DFT results

Within WC, SnCoIn2 in No. 194 is found to have an electronic density of states near the Fermi level (within about 0.2 eV) of 0.687 states/eV per atom, a DOS spin polarization near EF of -5.49 % and a maximum site-projected spin moment of 0.725 μ_B. TiTe3Se in No. 40 was studied in GGA-PBEsol, where its electronic density of states near the Fermi level (within about 0.2 eV) equals 0.315 states/eV per atom, its G_VRH equals 22.32 GPa, its modulus of elasticity (Hill average) equals 55.67 GPa, its Poisson's ratio νH in the Hill approximation equals 0.247, its polycrystalline P-wave velocity equals 3.200 km s⁻¹ and its shear sound speed (polycrystalline) equals 1.855 km s⁻¹. Within SCAN, HgPb3Te4 in No. 123 (remark: doubtful: the average over energy may be far from the value at the Fermi level itself, and can even change the other way) is found to have an electronic density of states near the Fermi level (within about 0.2 eV) of 0.384 states/eV per atom. Within HSE, TiO in P-62m (+0.75% biaxial strain in the (0001) plane) is found to have an electronic density of states near the Fermi level (within about 0.2 eV) of 0.065 states/eV per atom, an energy difference ΔE with respect to the unstrained lattice of 1.826 meV/atom and an average in-plane stress (tensile positive) of 3.757 GPa. WN in No. 186 was studied in SCAN, where its electronic density of states near the Fermi level (within about 0.2 eV) equals 0.671 states/eV per atom and its mean magnitude of the group velocity on the Fermi surface equals 4.086 10⁵ m/s. Cr4Nb5 in No. 139 (on the lattice of V5Cr4) was studied in GGA-PBEsol, where its electronic density of states near the Fermi level (within about 0.2 eV) equals 0.567 states/eV per atom. Al3Ga2PdMg3 in No. 189 was studied in r²SCAN (remark: doubtful), where its electronic density of states near the Fermi level (within about 0.2 eV) equals 0.340 states/eV per atom. Within GGA-PBEsol, Sn2CuBeAs4 in No. 82 is found to have an electronic density of states near the Fermi level (within about 0.2 eV) of 0.365 states/eV per atom.